| Formula | Symmetry | Method | DOS(EF) [per eV per atom] |
|---|---|---|---|
| Y₃IrAl₃SnGe | P-6 | r2SCAN meta-GGA | 0.24 |